Simulation summary

compound; space group; system; method; density of states within about 0.4 eV of the Fermi level [states/eV per atom]
As2BeGe; R3m; point defect Si_Ge, 1 of 7 replaced; r²SCAN; 0.045